Calculated properties

Compound & Space group & Case & Theory & Remark & Result \\
\hline
amorphous In-Ga-Zn oxide (In:Ga:Zn = 2:3:1) & - & O atom (neighbours Zn at 1.92 Å (which has 4 O), Ga at 1.95 Å (4 O), In at 2.19 Å (5 O), In at 2.46 Å (6 O); 2.85 Å from the defect) at an O vacancy (charge 0; the missing O was bonded to 1 In and 2 Ga; nearest metals Ga at 1.6 Å, In at 1.7 Å, Ga at 2.2 Å, Zn at 2.9 Å and In at 3.1 Å), 1 eV broadening, energy scale calibrated to ZnO's measured peak & r2SCAN with a full core hole & such values missed their lab check; a learned potential made the glass & oxygen K-edge XAS onset (0.25 Mb cross-section threshold) 532.02 eV; spectral centroid E$_{c}$ of the oxygen K-edge absorption in the range 528 to 548 eV 538.07 eV; O K-edge NEXAFS peak position (1st of 3) 533.1 eV; O K-edge absorption peak energy (2nd of 3 peaks) 536.0 eV; O K-edge XANES peak position (peak 3 of 3) 538.7 eV \\
Ir(acac)3(ads) → Ir(CH$_{3}$C(O)CC(CH$_{3}$)O)(acac)2(ads) + H(ads) on B-precovered Ir(111) (23.0 B/nm²) & - & 1.61 nm² cell, acac: acetylacetonate & rev-vdW-DF2 & the layer has a lower arrangement that the search missed; the barrier may be too high, as the path starts above the reactants' lowest state; the search may have missed a lower arrangement of the layer & C-H bond length in the transition state (breaking bond) 1.63 Å; transition-state imaginary-mode wavenumber with immobile slab atoms, sign dropped 1112 cm^-1; net atomic Bader charges summed over the adsorbate in the transition state -0.45 e; zero-point energy correction to the forward activation energy -0.19 eV \\
α-cristobalite SiO$_{2}$(101) surface with 4.9 single silanols/nm² & - & etch step (*O)TiF3 + H2O(g) → *OH + TiF3(OH)(g) (H2O breaking the last Ti-O back bond; once the site has reacted with 2 HF; Ti in place of the reacting Si atom; the site also has a dative bond to *OH), in-plane cell area of 1.63 nm² & HSE06-D3(BJ)//r2SCAN+rVV10 & - & computed thin-slab energy gap before the reaction step, taking surface states into account 5.86 eV; pre-reaction highest occupied energy level of the slab with respect to vacuum -9.14 eV; vacuum-referenced lowest unoccupied eigenvalue of the slab prior to the step -3.28 eV; computed gap between the highest occupied and lowest unoccupied levels of the thin slab, surface states included, after the step and loss of any gaseous product 7.55 eV; vacuum-referenced energy of the slab's highest occupied state after reaction and desorption of any volatile product -9.04 eV; lowest unoccupied eigenvalue of the reacted slab, referenced to the vacuum level, with no gas-phase products present -1.49 eV \\
Be-Ge co-doped wurtzite GaN with 4.17% Be and 4.17% Ge on the cation sites & - & zero stress, one Ga$_{44}$Be$_{2}$Ge$_{2}$N$_{48}$ SQS supercell, coherent switching path through the planar layered-hexagonal structure & DFT (PBEsol) & not checked against measurements & transition-state energy for polarization switching, relative to the initial polar state 457.0 meV per formula unit; end-point energy difference of the switching path (final minus initial) at fixed dopant arrangement -0.6 meV per formula unit; ½ΔP on switching, c-axis component 135.1 μC/cm² \\
iridium monosilicide & Pnma, orthorhombic & vacancy-mediated rhenium diffusion, replacing iridium, paired with an iridium vacancy, b the shortest and c the longest axis & DFT (r2SCAN) & not checked against measurements; activation energies built on it missed their lab check & migration energy along [010] 3.02 eV; upper limit on the migration energy for diffusion in all three dimensions 3.14 eV; energy of the highest solute–vacancy exchange transition state above the lowest-energy solute–vacancy pair 3.02 eV \\
Si vacancy near the interface of HfO$_{2}$/SiO$_{2}$ on (001)-oriented Si & - & 4-fold Si-coordinated site in Si, 7.2 Å away from interface 1, where the upper Si(001) face meets SiO$_{2}$ & DFT (r2SCAN) & one site in one model; a nearby site is lower; a lower state of another sort isn't counted; the same calculation in HSE06 missed its lab check & effective electron correlation energy, U_eff, of the defect in charge state +1 0.39 eV \\
amorphous In-Ga-O with In:Ga = 1:5 & - & In atom (bonded to 5 O at 2.10 to 2.20 Å), defect-free, melt-quenched sample 4 & r2SCAN with semicore states & such values missed their lab check, which had only other elements; a learned potential made the glass; the sign means little, as η is near 1 & ¹¹⁵In quadrupole coupling C_Q (eQV_zz/h) 163 MHz \\
bare buckled-dimer Ge(100), p(2×2) cell, following sulfur adsorption to 9.4 × 10¹⁴ cm⁻² & - & cell area 1.28 nm² & r2SCAN+rVV10 & a rebuilt layer, which a real surface needn't reach; this method missed its lab check on level shifts & E$_{HOMO}$ of the slab's top half (vs. vacuum level) -6.12 eV; LUMO energy of the top half of the slab with respect to the vacuum level -5.20 eV \\
NiCp2 adsorbed on TiN(111), with a full layer of NH in the places of the next N & - & non-dissociative adsorption, θ = 1.08 nm⁻² & vdW-DF2 & not checked against measurements; an idealized termination & adsorption energy E$_{ads}$ (negative = exothermic) -0.51 eV \\
divanadium nitride & P$\bar{3}$1m, trigonal & interstitial oxygen diffusion, at the energy maximum along the (001) in-plane migration path, O 4-fold coordinated by V & DFT (r2SCAN) & rough, from a coarse k-mesh & relaxation volume ΔV$_{rel}$ 6.2 Å³ \\
F-terminated Si(100)-(2×1) (one F per dimer atom) & - & surface F atom (bonded to Zr of the adsorbate; 0.5 Å above the adsorbate-free surface's top heavy atom) beside reacted ZrCp(NMe2)3 (split into C9H17FN2Zr (with F from the slab, on F) and C2H6N (on Si)), areal coverage of 0.85 per square nanometer & HSE06 ΔSCF on r2SCAN+rVV10 geometries & its lab check passed, but had no case like this; other products may be lower & F 1s binding energy (referenced to the vacuum level of the adsorbate-free surface, calibrated to one measured line) 689.54 eV \\
clean (110) face of rutile SnO$_{2}$ & - & recoil ejection of O from the surface, kick 25° from the outward normal at a random open azimuth to the outermost O, which has 2 O-Sn bonds to the surface, 1.29 nm² cell at 0 K & RPBE on r2SCAN geometries & not checked against measurements; not converged with the k-mesh & neutral O removal energy at frozen geometry 4.88 eV \\
Rh & Fm-3m & cleavage through a sheet of Bi on Rh sites in the (111) plane, 4.0 Bi per nm² or 1 per 4 primitive cells of the plane, neutral cell, cut between atomic planes 2.19 Å apart & PBEsol on rescaled r2SCAN geometries & the same calculation in r2SCAN missed its lab check & relaxed ΔW$_{sep}$ per Bi atom (bulk-to-surface E$_{seg}$, negative if embrittling) -2.48 eV; relative change in relaxed W$_{sep}$ vs. the pure crystal -32.7 % \\
subsurface interstitial P under the N-terminated ε-TaN(10-11) surface & - & 1.2 P atoms/nm², most stable site 2.15 to 4.3 Å deep & rev-vdW-DF2 & a host atom moved far off its site & max. host atom displacement 1.36 Å; host-lattice strain energy 5.57 eV \\
diniobium nitride & P$\bar{3}$1m, trigonal & vacancy-mediated calcium diffusion, replacing niobium, with a niobium-site vacancy as its partner & PBEsol on r2SCAN geometries & the same calculation in r2SCAN missed its lab check & activation energy for diffusion with a frozen-in vacancy concentration 3.27 eV \\
Mg at the Σ3 (112)[1$\bar{1}$0] symmetric tilt grain boundary (coherent twin) in bcc W & - & dopant on W site, 1.36 dopant atoms/nm² & PBEsol with spin–orbit coupling + Landauer transport & the same calculation in r2SCAN missed its lab check on pure metals' clean boundaries; the functionals differ widely on the added resistance; may not be converged & ΔRA relative to the clean boundary 0.1 fΩ m²; area-specific resistance 1.29 fΩ m²; average electron reflection coefficient 50.3 %; Landauer conductance per unit area 0.3890 ×10¹⁵ S/m² \\
amorphous 4:1:1 indium-gallium-zinc oxide & - & In atom (bonded to 6 O; 2.35 Å from the defect) at interstitial H (charge +1; as a hydroxyl; nearest metals In at 2.4 Å, In at 2.6 Å, In at 2.7 Å, Ga at 2.8 Å and Ga at 2.8 Å) & LAK on r2SCAN geometries & such values missed their lab check, which had only other elements; a learned potential made the glass; includes a lasting rearrangement of the glass & ¹¹⁵In quadrupole coupling C_Q (eQV_zz/h) -202 MHz \\
HfSiO4 & I41/amd & La on Hf's site next to P on Si's site, in its lowest form at each charge & DD-r2SCAN & not checked against measurements & Ω$_{rel}$ for q = -2 with E$_{F}$ at the valence-band maximum 22.7 Å³; relaxation volume ΔV$_{rel}$ of the -2 charge state, Fermi energy at the conduction band edge 15.0 Å³; change in formation energy per unit tensile biaxial strain in the (001) plane for charge state -2 with the Fermi level at the valence band maximum -392 meV/%; lowest slope of formation energy vs. tensile strain among defect orientations, uniaxial stress along [100], charge -2, Fermi level at the valence band maximum -187 meV/%; maximum strain derivative of the defect formation energy over orientations, uniaxial tension along [100], charge state -2, Fermi level at the VBM -184 meV/% \\
Al1 Ir1 & Pm$\bar{3}$m, cubic & vacancy-mediated lithium diffusion, replacing aluminum, with an aluminum-site vacancy as its partner & optB86b-vdW on r2SCAN geometries & not checked against measurements; may not be converged with the cell's size & binding energy of the solute–vacancy pair (positive values mean binding) -0.28 eV \\
amorphous In-Zn-O with In:Zn = 2:1 & - & Zn atom (bonded to 4 O; 2.95 Å from the defect) at interstitial H (charge -1; as a hydroxyl; nearest metals Zn at 2.5 Å, Zn at 2.6 Å, Zn at 2.6 Å, In at 2.7 Å and In at 2.8 Å) & HSE06 on r2SCAN geometries & such values missed their lab check; a learned potential made the glass; it may ionize in a larger cell; metals trap two of the electrons, and in HSE06 such forms are almost never as stable as charge +1; the sign means little, as η is near 1 & ⁶⁷Zn quadrupole coupling constant (C_Q) -21.3 MHz \\
amorphous Si3N4 with 4.3 NH2 and 4.3 NH per nm² & - & etch step (*N)3Si(NH2) + HF(g) + HF(g) → (*N)3SiF + HF(g) + NH3(g) (HF replacing NH2, with a second HF as the proton's relay), at one SiN₄ unit with initial-state Si–N distances of 1.73, 1.73, 1.79 and 1.79 Å, lateral cell area 1.16 nm² & rev-vdW-DF2//r2SCAN+rVV10 & not checked against measurements; its edge-sharing tetrahedra may be unusually reactive; one patch of a glass that a learned potential made; one site of one small amorphous model; the surface is metastable, as it has a lower form & reaction energy from the separated reactants to the separated products -1.02 eV; ΔE$_{rxn}$ (separated reactants → adsorbed products, before desorption) -1.90 eV; desorption energy (E$_{des}$) of both product molecules 0.88 eV \\
ruthenium aluminide & Pm$\bar{3}$m, cubic & P on Al's site near Al on Ru's site & LAK + defect scattering theory & not checked against measurements & residual resistivity per atomic percent in the dilute limit 9.49 μΩ cm per at.% \\
corundum (alumina) & - & substitutional selenium on the oxygen site (SeO), charge +1, spin 1/2, about C2 symmetry, nucleus: O with 4 Al at 1.83 to 2.11 Å, 2.77 Å from the atom with the most spin, mean of 2 alike & PBEsol on HSE06 geometries & this charge is never the stable one & isotropic ¹⁷O hyperfine constant A$_{iso}$ -4.95 MHz; anisotropic part b of the ¹⁷O hyperfine interaction (A∥ = a$_{iso}$ + 2b) -2.92 MHz; electric quadrupole interaction constant eQV_zz/h of O-17 2.28 MHz; N↑ − N↓ in the atom's Voronoi cell 0.017 electrons \\
Ce-doped polar orthorhombic Hf$_{0.5}$Zr$_{0.5}$O$_{2}$ (Pca2₁) with Ce on 6.25% of cation sites & - & coherent with the (001) plane of the polar phase at +3% biaxial strain, in its own most stable orientation, one SQS supercell (Hf$_{15}$Zr$_{15}$Ce$_{2}$O$_{64}$) & r2SCAN+rVV10 & not checked against measurements & relative energy with respect to the ferroelectric Pca2_1 film -21.0 meV per formula unit \\
gaseous ReF3 & - & name: rhenium trifluoride & binary-encounter-Bethe (BEB) theory on G0W0 levels//ωB97X-D3(BJ) & not checked against measurements & maximum total EI cross section 8.87 Å²; electron ionization (EI) cross-section peak energy 97 eV \\
unsupported (101) nanosheet comprising 6 cationic layers of t-HfO$_{2}$ (P42/nmc) & - & indexed on a 3.6 × 3.6 × 5.2 Å cell, with 2 H2O taken up on each face, doped with 2 N for O and 1 O vacancy per 45 Å² cell, dopants in the outermost cation layer at the face with the lower vacuum level before doping & one-shot HSE06 on r2SCAN+rVV10 orbitals and geometries & not checked against measurements; the doped film is only metastable & nitrogen incorporation energy with uptake of NH$_{3}$ and release of H$_{2}$O 1.309 eV per N \\
SiO$_{2}$-on-silicon system with (110) substrate orientation & - & Si atom (bonded to 1 H at 1.55 Å, 1 O at 1.73 Å and 3 Si at 2.41 to 2.46 Å; bonded to the added H; 0.6 Å into the Si from the interface) at interstitial H (charge -1; 0.3 Å into the Si from the interface) in a stack & r2SCAN ΔSCF on HSE06 geometries & atoms' shifts narrowly missed their lab check; one small model of the interface; the frozen core made Si's shifts 12% too large in test molecules & Si 2p core-level shift relative to the same atom in the defect-free structure -0.83 eV \\
polar orthorhombic (Pca21) ZrO$_{2}$ with Al on 6.25% of the cation sites and Cl on 3.12% of the anion sites & - & zero external stress, random alloy modelled by one Zr$_{30}$Al$_{2}$O$_{62}$Cl$_{2}$ SQS & hybrid DFT (HSE06) & not checked against measurements & computed VBM–CBM gap (counting any defect levels) 5.47 eV \\
second intermediate in the aqueous cleavage of the Si-Si bond of Si(OH)3-SiH2CH3 (a cluster model of carbon-doped silicon) by F⁻ & - & 3 further explicit waters, etchant at 1 mol/L, associative path; at this point: with the bond broken and a new group on the center & B3LYP-D4/C-PCM & - & Si–Si(leaving group) distance 4.175 Å; d(Si–F) of the new bond 1.618 Å; new bond–leaving group bond angle 149 degrees \\
wurtzite zinc oxide & P6$_{3}$mc, hexagonal & pair made of a vacancy on the zinc sublattice and substitutional aluminum on the zinc site (VZn–AlZn), charge -1, C1 symmetry, local vibrational mode: the 3rd highest of 7 found about its light atoms & DFT (r2SCAN) & the defect has a further local mode, which wasn't calculated & kinetic energy distribution (KED) fraction for the Al atom in the defect 0.34; KE(O)/KE(mode) for O at 1.80 Å from defect Al (higher ratio of 2 such atoms) 0.28; KE(O)/KE(mode) for O at 1.80 Å from defect Al (lower ratio of 2 such atoms) 0.25; vibration angle of the defect's Al atom with respect to the c-axis 40 degrees \\
monoclinic ZrO2 & P21/c & vanadium (V, which isn't a vacancy) on Zr's site, charge 0, spin 1/2, about C1 symmetry, nucleus: Zr with 7 O at 2.04 to 2.29 Å, 3.15 Å from the atom with the most spin & r2SCAN on HSE06 geometries & - & N↑ − N↓ in the atom's Voronoi cell 0.003 electrons \\
amorphous InGaZnO4 with 6.9 OH per nm² & - & C atom (in C6H16HfN2; bonded to 3 H and C; 0.6 Å below the adsorbate-free surface's top heavy atom) of the adsorbed product of the step O-H* + O-Hf(NEtMe)3* → (O)2Hf(NEtMe)2* + HNEtMe (earlier: Hf(NEtMe)4 binds at O-H and loses NEtMe as HNEtMe), coverage 0.86 per nm² & PBEsol ΔSCF on r2SCAN+rVV10 geometries & its lab check passed, but had no case like this; one small patch, and a learned potential made the glass; the surface is metastable, as it has a lower form; the product may have lower forms & C 1s binding energy (referenced to the vacuum level of the adsorbate-free surface, calibrated to one measured line) 289.45 eV \\